Calculated properties

monoclinic Ca2Ti2MnO8 (space group C2/m, no. 12), under biaxial strain of -1% in the (001) plane; GGA-PBEsol; longest Ti–X distance (X = first-shell neighbor): 2.067 angstrom; (001) out-of-plane strain: 1.015 %
monoclinic ZrTiSi2 (space group P2_1/m, no. 11), under biaxial strain of +0.5% in the (100) plane; GGA-PBE; longest Ti–X distance (X = first-shell neighbor): 2.864 angstrom; (100) out-of-plane strain: -0.261 %
C49-TiSi2, uniaxial [010] strain of -1%; GGA-PBE; longest Ti–X distance (X = first-shell neighbor): 2.811 angstrom; average strain perpendicular to the loading direction: 0.164 %
orthorhombic Ba3ZrTi2O9 (space group Amm2, no. 38); r²SCAN; longest Ti–X distance (X = first-shell neighbor): 2.096 angstrom
monoclinic ZrTiSiGe (space group Pm, no. 6), uniaxial [010] strain of +1.6%; GGA-PBEsol; longest Ti–X distance (X = first-shell neighbor): 2.888 angstrom; average strain perpendicular to the loading direction: -0.485 %
orthorhombic TiWAl2 (space group Pmmm, no. 47); r²SCAN; longest Ti–X distance (X = first-shell neighbor): 2.846 angstrom
monoclinic TiMoH (space group Cm, no. 8), uniaxial [001] strain of -3%; GGA-PBEsol; longest Ti–X distance (X = first-shell neighbor): 1.862 angstrom; average strain perpendicular to the loading direction: 1.550 %
monoclinic Hf3Zr3Ti2O16 (space group C2, no. 5), under biaxial strain of -1% in the (010) plane; GGA-PBE; longest Ti–X distance (X = first-shell neighbor): 1.925 angstrom; (010) out-of-plane strain: 0.700 %
orthorhombic Pb3ZrTi2O9 (space group Pmm2, no. 25), under biaxial strain of +1% in the (001) plane; GGA-PBEsol; longest Ti–X distance (X = first-shell neighbor): 2.028 angstrom; (001) out-of-plane strain: -1.726 %
TiWSi4 (space group F222), +1.6% biaxial strain in the (001) plane; GGA-PBEsol; longest Ti–X distance (X = first-shell neighbor): 3.195 angstrom; (001) out-of-plane strain: -0.951 %
orthorhombic Ti3W3Ir2 (space group Pmm2, no. 25); r²SCAN; longest Ti–X distance (X = first-shell neighbor): 3.092 angstrom
monoclinic Ti5Mo2C3N4 (space group Cm, no. 8), under biaxial strain of +1.5% in the (001) plane; GGA-PBEsol; longest Ti–X distance (X = first-shell neighbor): 2.170 angstrom; (001) out-of-plane strain: -0.995 %
monoclinic ZrTi2N3 (space group P2/m, no. 10), uniaxial [010] strain of -1.2%; GGA-PBEsol; longest Ti–X distance (X = first-shell neighbor): 2.207 angstrom; average strain perpendicular to the loading direction: 0.310 %
monoclinic HfTi2NbN4 (space group P2/m, no. 10), 12 GPa; GGA-PBEsol; longest Ti–X distance (X = first-shell neighbor): 2.102 angstrom; volumetric change: -3.636 %
orthorhombic HfZrTi2Se8 (space group C222, no. 21); r²SCAN; longest Ti–X distance (X = first-shell neighbor): 2.609 angstrom
orthorhombic TiMoSe4 (space group Pmma, no. 51), 1 GPa; PBE+D3(BJ); longest Ti–X distance (X = first-shell neighbor): 2.580 angstrom; volumetric change: -1.899 %
orthorhombic Ti2VMn2Zn3 (space group Amm2, no. 38), under biaxial strain of +2% in the (001) plane; GGA-PBEsol (remark: doubtful); longest Ti–X distance (X = first-shell neighbor): 3.144 angstrom; (001) out-of-plane strain: -2.879 %
monoclinic TiSiO4 (space group C2, no. 5), under biaxial strain of +0.5% in the (001) plane; GGA-PBE; longest Ti–X distance (X = first-shell neighbor): 1.817 angstrom; (001) out-of-plane strain: -0.530 %
TiPtSi (space group Pnma), +1% biaxial strain in the (001) plane; GGA-PBEsol; longest Ti–X distance (X = first-shell neighbor): 3.361 angstrom; (001) out-of-plane strain: -0.713 %
monoclinic Ti4MoAl3 (space group Cm, no. 8), under biaxial strain of -2% in the (100) plane; r²SCAN; longest Ti–X distance (X = first-shell neighbor): 3.052 angstrom; (100) out-of-plane strain: 2.095 %
monoclinic TiSnTe4 (space group P2/m, no. 10), uniaxial [010] strain of -1%; PBE+D3(BJ); longest Ti–X distance (X = first-shell neighbor): 2.765 angstrom; average strain perpendicular to the loading direction: 0.234 %
orthorhombic Ti5Nb (space group Pmm2, no. 25), under biaxial strain of -1% in the (001) plane; GGA-PBEsol; longest Ti–X distance (X = first-shell neighbor): 3.030 angstrom; (001) out-of-plane strain: 0.829 %
orthorhombic HfTiO4 (space group Pmmn, no. 59); GGA-PBE; longest Ti–X distance (X = first-shell neighbor): 1.967 angstrom
orthorhombic HfZr2TiO8 (space group C222, no. 21), under biaxial strain of +3% in the (001) plane; r²SCAN; longest Ti–X distance (X = first-shell neighbor): 2.059 angstrom; (001) out-of-plane strain: -3.620 %